First-principles data

XeF₂ on a GaN(0001) slab with OH on three out of four top Ga atoms and H₂O on the others, coverage 0.95 per nm², intact by HSE06-D3//r2SCAN+rVV10 (remark: not checked against measurements; the slab has an unscreened polarization field; the surface is metastable, as it has a lower form; at best metastable, as a reacted form is lower in r2SCAN+rVV10) → electronic adsorption energy ΔE_ads, exothermic negative -0.41 eV